Computed values

* Na₂H₄AlO₄Cl (P4/nmm), neutral vacant Na site, 48-atom cell: LDA cell spin magnetic moment 1 μB, largest single-site spin moment (m_max) 0.152 μB
* GdBiO₄ (0 0 1) surface (P2₁/c), 11.6 Å film: HSE06 net spin moment 1.17 μB per atom
* ZrSnS2Se2 (C2/m), sheet, 2 layers: r2SCAN+D3(BJ) EA 6.18 eV
* Li₃PrSb₂ (101̄0) surface (P3̄m1), 3.9 Å film: PBEsol average nearest-neighbor distance 2.771 angstrom, vertical distance between the film's topmost and bottommost nuclei 3.231 angstrom, shortest interatomic contact 2.657 angstrom
* FeCo₄ (1 0 0) surface (I4/m), 9.4 Å film: PET-OMat-S (machine-learned potential) surface energy per unit area 2.44 J m⁻²
* Nb₂MoSe₄Te₂ (P3m1): MS-PBEl N(E) within ~0.4 eV of EF 0.664 states/eV per atom, largest single-site spin moment (m_max) 0.000 μB
* HfNi₂ZnAl₄ (I4/mmm), Ta on the Hf site, 1 in 4: optB88-vdW N(E) within ~0.4 eV of EF 0.361 states/eV per atom
* Ta3NbMo4 (Im-3m): HSE12+SOC mean atomic volume 16.5 Å³/atom
* SrPd₂In (112̄0) surface (R3̄m), 11.5 Å film: mBEEF (remark: doubtful: it includes the strain energy of another functional's geometry) surface energy per unit area 0.87 J m⁻²
* In₅AlAs₃Sb₃ (Pm), Pb on the In site (site 4 of 5), 1 in 10: N12 (remark: doubtful) ΔE_sub 0.87 eV
* Ba2InO3F (P4/nmm), (100) surface, 8.3 Å film: r2SCAN surface energy per unit area 0.78 J m⁻²
* Ag2HfCl6 (P-31m), sheet, 2 layers: r2SCAN+D3(BJ) EA 4.10 eV
* PtPd₃Se₈ (C2/m), neutral Se antisite on the Pd site (site 2 of 2), 36-atom cell: r2SCAN+rVV10 (remark: doubtful: the cell, or its vacuum, may be too small for this result) average displacement of first-nearest-neighbor atoms away from the defect site 0.167 angstrom, maximum atomic displacement in the host lattice 0.358 angstrom
* MgZn₂S₂Se (1 0 0) surface (Imm2), 11.7 Å film: HSE06 surface energy per unit area 0.44 J m⁻²
* Rb₆Ag₃Cr₃SeCl₁₇ (P1): HLE17 largest single-site spin moment (m_max) 3.247 μB
* Hf6Zr2CN7 (Pmmm), P substituting for N (site 5 of 5), 1 in 14: HISS N(E) within ~0.4 eV of EF 0.226 states/eV per atom
* Ba6Ru2N6O (R-3): SevenNet-0 (machine-learned potential) Voigt–Reuss–Hill shear modulus 11.48 GPa, Hill-averaged Young's modulus 30.97 GPa, C11 67.70 GPa, C12 29.25 GPa, C13 22.23 GPa, C33 39.62 GPa
* CsSbF₄ (1 0 0) surface (C2), 3.8 Å film: HSE03 computed lowest direct band-gap energy E_dir 5.638 eV
* Ir₂Ni (1 1 0) surface (I4/mmm), 9.5 Å film: vdW-DF-cx workfunction 5.27 eV
* MgYScAl (F-43m), Hf substituting for Y, 1 in 8: PBEsol N(E) within ~0.4 eV of EF 0.652 states/eV per atom
* LiInPb₂O₆ (R3), neutral In antisite on the Pb site (site 2 of 2), 30-atom cell: r2SCAN+rVV10 computed maximum bandgap in the neighbourhood of the Fermi energy 0.925 eV, computed highest occupied to lowest unoccupied eigenvalue gap 0.000 eV
* FrLuS₂ (112̄0) surface (R3̄m), 7.9 Å film: HSE06 computed lowest direct band-gap energy E_dir 3.078 eV
* Fe₄Ni₅, slab cut parallel to the (100) plane, about 11 Å thick ({110} on the underlying cubic axes), with Ru for the outermost Fe: HSE06 (remark: doubtful: the cells may be in different spin or electronic states, so their differences needn't come from the stated change) workfunction 4.35 eV
* LaRhNiAl₂ (1 0 0) surface (P4/nmm), 4.3 Å film: BEEF-vdW (remark: doubtful: it includes the strain energy of another functional's geometry) surface energy per unit area 1.25 J m⁻²
* GdScSi (1 0 0) surface (I4/mmm), 4.2 Å film: PBEsol workfunction 3.06 eV
* Mo₂CoAl₉ (P1), neutral Co antisite on the Al site (site 1 of 5), 36-atom cell, from the pure elements: PBEsol defect formation energy 0.19 eV
* Ba₅InSi₂ (Fmmm), Al on the In site, 1 in 4: PET-MAD-S 1.6 (machine-learned potential) ΔE_sub 0.93 eV
* Ti₂TaCu₆ (P6/mmm), Li on the Cu site, 16.7% Li: PBEsol N(E) within ~0.4 eV of EF 0.599 states/eV per atom
* Ti3Sn (Pm-3m), Rh substituting for Ti, 1 in 24: r2SCAN ΔE_sub -0.29 eV
* V2CuGa (P21/m), (010) surface, 4.7 Å film: r2SCAN surface energy per unit area 2.11 J m⁻²
* Mn3Si4 (I4/mmm), In substituting for Si (next to 8 Mn and 6 Si), 1 in 20: GAM (remark: doubtful: it includes the strain energy of another functional's geometry) ΔE_sub 3.90 eV
* Mg3PdGa2Al3 (P31m), neutral Mg vacancy, 27-atom cell, from the pure elements: rMS-RPBEl (remark: doubtful: it includes the strain energy of another functional's geometry) defect formation energy 1.50 eV